Simulation summary

r²SCAN+U gives LuCr₂O₇ (space group P1) (remark: the magnetic order is undecided) a net magnetization of 0.10 Bohr magnetons per atom.
r2SCAN predicts that RbCu3O4 (space group P4/mmm) has a maximal altermagnetic spin-splitting energy of 0.35 eV, a mean altermagnetic band splitting of 0.071 eV and an energy gain of the most stable altermagnetic configuration over the lowest non-altermagnetic one of -0.2 meV per magnetic atom.
r2SCAN predicts that GdMgIn (space group P63/mmc) has a mass per unit volume of 6.44 g/cm³, an energy above the lowest-energy combination of other phases of 19 meV atom⁻¹, a cohesion energy of 3.18 eV atom⁻¹ and a DOS at the Fermi level of 0.49 per eV per atom.
PBE predicts that RhPd₄Pt₃ (space group R3̄m) has a formation energy of -0.01 eV atom⁻¹.
r²SCAN+rVV10 predicts that Ba₂Ca (space group P3̄m1) (remark: the magnetic order is undecided) has a net magnetization of 0.40 Bohr magnetons per atom.
r2SCAN predicts that UTc2B6 (space group R-3m) has a bulk modulus K of 273 GPa.
PBE gives ThOs (space group Cmcm) a net magnetization of 0.00 Bohr magnetons per atom.
r²SCAN+U predicts that Sr₃CrO₅ (space group P6₃mc) has a mass per unit volume of 4.37 g/cm³ and an energy above the lowest-energy combination of other phases of 30 meV atom⁻¹.
r²SCAN+rVV10 gives Fe₂Ga₂S₅ (space group P6₃/mmc) a theoretical smallest direct gap of 0.74 eV.
r2SCAN predicts that NaRhSb (space group P4/nmm) has a mass per unit volume of 6.16 g/cm³, a cohesion energy of 3.53 eV atom⁻¹ and a DOS at the Fermi level of 0.62 per eV per atom.
r2SCAN gives Zr₁₃Co₈Au₆Sn₁₃ (space group R3) a mass per unit volume of 9.03 g/cm³, an energy above the lowest-energy combination of other phases of 19 meV atom⁻¹ and a cohesion energy of 4.95 eV atom⁻¹.
PBE predicts that BiPt₂O₄ (space group I4₁/a) has a formation energy of -0.75 eV atom⁻¹.
r²SCAN+rVV10 gives GdBrF (space group R3m) a mass per unit volume of 6.44 g/cm³ and a cohesion energy of 4.96 eV atom⁻¹.
r2SCAN gives InCl (indium monochloride) (space group Cmcm) an optical dielectric constant calculated with r2SCAN of 6.39.
r²SCAN+D4 gives SbPO₄ (antimony orthophosphate) (space group P2₁/m) a mass per unit volume of 4.42 g/cm³ and an energy above the lowest-energy combination of other phases of -73 meV atom⁻¹. In experiments on it, the density is 4.45 g/cm³ (X-ray density).
r2SCAN gives BaLuCuSe₃ (space group Cmcm) (gap: HSE06, wavelength: 589, thickness: 500) a theoretical Kane parameter Ep for the transition across the lowest direct bandgap of 0.00 eV.
r²SCANh gives Na₂TiO₃ (space group Cmc2₁) a net magnetization of 0.00 Bohr magnetons per atom.
HSE06 gives SnF₄ (stannic fluoride) (space group I4/mmm) a theoretical smallest direct gap of 5.62 eV.
r2SCAN predicts that Hf₃GeC₂ (space group P6₃/mmc) has a mass per unit volume of 11.87 g/cm³, an energy above the lowest-energy combination of other phases of -8 meV atom⁻¹, a cohesion energy of 7.35 eV atom⁻¹ and a DOS at the Fermi level of 0.25 per eV per atom.
r2SCAN predicts that Nd₂Zn₄Sb₂As₃ (space group R3̄m) has a V/N of 24.6 Å^3/atom.
PBE gives B2 barium monotelluride a mass per unit volume of 5.76 g/cm³ and a cohesion energy of 3.81 eV atom⁻¹. As measured, BaTe (Fm-3m) has a density of 5.13 g/cm³ (298 K) and a cohesive energy of 707 kJ/mol (heats of formation).
PBE gives D88 pentatitanium trisilicide a theoretical Eg of 0.00 eV. Experimentally, Ti5Si3 (P63/mcm) has a band gap of 0 eV (metallic, no gap).
r2SCAN predicts that BaCaPt (space group Pnma) has a formation energy of -0.73 eV atom⁻¹.
r²SCAN+rVV10 predicts that BaFeSi₂O₆ (space group I4/mmm) has a mass per unit volume of 4.11 g/cm³, an energy above the lowest-energy combination of other phases of 36 meV atom⁻¹ and a cohesion energy of 6.22 eV atom⁻¹.
HSE06 predicts that Rb₂GeBr₆ (space group Fm3̄m) has a theoretical smallest direct gap of 1.59 eV.
PBE0 gives α-sodium aluminum dioxide a V/N of 9.4 Å^3/atom.
r²SCAN+rVV10 predicts that Cd₂Mn₃O₈ (space group C2/m) has a formation energy of -1.90 eV atom⁻¹.
PBE predicts that orthorhombic dimanganese boride (space group Fddd) has a largest atomic magnetic moment of 1.13 μB, a saturation magnetization of 0.00 T and an abs(P(EF)) of 0.0 %.
r2SCAN predicts that Ba₂ScHO₃ (space group I4mm) has a V/N of 16.7 Å^3/atom.
PBE predicts that BaCu2SiSe4 (space group Ama2) has a net magnetization of 0.00 Bohr magnetons per atom.
r2SCAN predicts that Mn₂ReO₇ (space group R3̄m) has a formation energy of -1.85 eV atom⁻¹.
r2SCAN gives Fe2NiPt2 (space group Imm2) a mass per unit volume of 14.00 g/cm³, a cohesion energy of 5.34 eV atom⁻¹ and a DOS at the Fermi level of 0.642 per eV per atom.